Within r²SCAN, Pd₃RuGe₄ [Pm] (+2% biaxial strain in the (001) plane) is found to have a longest distance from Ru to its first shell of neighbours of 2.585 Å and a strain normal to the (001) plane of -1.935 %. Within MS0, Mg₄Cd₃SSe₆ [Cm] (remark: doubtful: it includes the strain energy of another functional's geometry) is found to have a formation energy of -1.08 eV/atom. Sc₅LuSe₄O₄ [P1̄] was studied in r²SCAN, where its formation energy equals -2.59 eV/atom. Within GGA-PBEsol, Ru2In3Pb [Pmmm] is found to have a theoretical band gap of 0.00 eV. AlW₄Mo₅ [P4/mmm] was studied in EAM (force field), where its shear modulus (Hill average) equals 113.2 GPa, its Young's modulus (Hill average) equals 293.5 GPa, its elastic constant C11 equals 415.0 GPa, its elastic constant C12 equals 164.9 GPa, its elastic constant C13 equals 160.1 GPa and its elastic constant C33 equals 368.0 GPa. VNbY₂O₈ [I4̄m2] (+1% biaxial strain in the (110) plane) was studied in HSE, where its lattice constant a equals 7.170 Å, its lattice constant c equals 6.526 Å, its density equals 4.453 g/cm³, its mean distance to the nearest neighbour equals 1.856 Å, its shortest distance from Nb to its first shell of neighbours equals 1.832 Å and its longest distance from Nb to its first shell of neighbours equals 1.832 Å. Within r²SCAN, γ-PbCsI₃ (+1.5% biaxial strain in the (001) plane) is found to have an energy relative to the unstrained cell of 1.276 meV/atom and a mean in-plane stress, positive in tension of 0.304 GPa. Within HSE, PtCo2Ni2Al5 [R3m] (remark: doubtful) is found to have a spin polarisation near the Fermi level of 35.96 % and a largest spin moment on one atom of 1.572 μB. NO₂ [P2₁/c] was studied in r²SCAN+rVV10 (remark: doubtful), where its mean electron effective mass equals 3.92 m_e. Within SevenNet-l3i5 (machine-learned potential), Be₂Mg₂CsAs₃ [Pmmm] is found to have a formation energy of -0.34 eV/atom. RbGaHf2O6 [P4/mmm] (+1.5% biaxial strain in the (110) plane) was studied in HSE06@PBE, where its theoretical smallest direct gap equals 3.524 eV. RhIrMo₆ [Pm3̄] was studied in AM05, where its formation energy equals -0.06 eV/atom. AlIn₃La₁₂ [P4/mmm] was studied in r²SCAN, where its lattice constant a equals 5.047 Å, its lattice constant c equals 20.25 Å, its density equals 6.562 g/cm³ and its mean distance to the nearest neighbour equals 3.550 Å. Within SG4, Sn₂In₂Cu₅ [P3̄m1] (at 0.5 GPa) (remark: doubtful: the average over energy may be far from the value at the Fermi level itself, and can even change the other way) is found to have a density of states within about 0.2 eV of the Fermi level of 0.361 states/eV per atom. B-Ta2O5 [C2/c] was studied in sX-LDA, where its theoretical band gap equals 4.26 eV. In experiments on Ta2O5 (phase not stated), the band gap is 4.0 eV (n-type). Pb₃CaGe₂O₈ [C2] (-0.5% uniaxial strain along [010]) was studied in r²SCAN+SOC (remark: doubtful), where its hole mass (harmonic mean over directions) equals 1.927 m_e. In₂Au₂Sr [P4/nmm] was studied in GGA-PBEsol, where its formation energy equals -0.54 eV/atom. CrRuSb₂ [Pmc2₁] (spins parallel) was studied in r²SCAN, where its volume equals 19.4 Å³/atom. Within r²SCAN, CrMgRbCsH₆ [P3m1] (spins alternating (10-10) planes) is found to have a density of 2.964 g/cm³ and a mean distance to the nearest neighbour of 2.059 Å. Within HSE, Ni₂YC₂ [Fddd] is found to have a formation energy of 0.08 eV/atom. Within PET-OMat-S (machine-learned potential), InGa₃AsBi₃ [Amm2] is found to have a formation energy of -0.03 eV/atom. Within HSE06+D3, C₆H₈N₁₀O₁₀ [P1̄] (+1.6% biaxial strain in the (010) plane, other dimensions held) is found to have a theoretical smallest direct gap of 3.671 eV, an energy relative to the unstrained cell of 0.203 meV/atom and a mean in-plane stress, positive in tension of 0.921 GPa. Within BLYP, InAg₃ [I4/mmm] (-0.8% uniaxial strain along [001]) is found to have a density of states within about 0.2 eV of the Fermi level of 0.315 states/eV per atom, a mean Fermi velocity of 11.98 10⁵ m/s, an energy relative to the unstrained cell of 0.137 meV/atom and a uniaxial stress, positive in tension of -0.219 GPa. Within HSE, Ir2PtNi [P4/mmm] is found to have a density of states within about 0.2 eV of the Fermi level of 0.899 states/eV per atom and a mean Fermi velocity of 4.756 10⁵ m/s. CdPb₃SSe₃ [P4mm] (+1% biaxial strain in the (001) plane, other dimensions held) was studied in r²SCAN, where its energy relative to the unstrained cell equals 2.090 meV/atom and its mean in-plane stress, positive in tension equals 1.320 GPa. Ru₂Mn₂Ti₂ZrHf [P4̄m2] was studied in SevenNet-l3i5 (machine-learned potential), where its shear modulus (Hill average) equals 26.33 GPa, its Young's modulus (Hill average) equals 75.47 GPa, its elastic constant C11 equals 222.1 GPa, its elastic constant C12 equals 192.6 GPa, its elastic constant C13 equals 150.0 GPa and its elastic constant C33 equals 264.4 GPa. CaTlInPbCl6 [R3] (on the lattice of CaTlInPbBr6) was studied in r²SCAN, where its theoretical smallest direct gap equals 3.901 eV. In2ZnN [Cmcm] (+3% uniaxial strain along [100], other dimensions held) was studied in GGA-PBEsol, where its density of states within about 0.2 eV of the Fermi level equals 0.227 states/eV per atom, its energy relative to the unstrained cell equals 6.430 meV/atom and its uniaxial stress, positive in tension equals 4.191 GPa. Within GGA-PBEsol, TiW2MoCo8 [P3m1] is found to have a net magnetic moment of 0.10 μB/atom. Within vdW-DF-cx, CaIr2In9 [P6/mmm] (remark: doubtful: it includes the strain energy of another functional's geometry) is found to have a formation energy of -0.14 eV/atom. Within GGA-PBEsol, SnCuNi₂ [Fm3̄m] is found to have a formation energy of -0.17 eV/atom. Within r²SCAN+D3(BJ), Ag₃Cd [Cmcm] is found to have a density of states within about 0.2 eV of the Fermi level of 0.225 states/eV per atom.